SevenNet-l3i5+D3(BJ) (machine-learned potential) predicts that V_Hf[0] (site 2 of 2) in a sheet of ZrHf2S4Se2 (36-site supercell, all Δμ = 0 relative to the elemental phases) has an E_f of 7.12 eV.
HSEsol predicts that Sc4As2PSe in #123 has a V/N of 19.3 Å³/atom.
PBEsol gives B_C in CoLa2MgC in #123 (1 in every 6 substituted) a D(E) averaged from about 0.4 eV below to about 0.4 eV above E_F of 0.687 states/eV per atom.
HSE06 predicts that V_Pt[0] (13-fold site) in Pt8SrBaB2 in #191 (supercell of 36 atoms) has a D(E) averaged from about 0.4 eV below to about 0.4 eV above E_F of 0.321 states/eV per atom.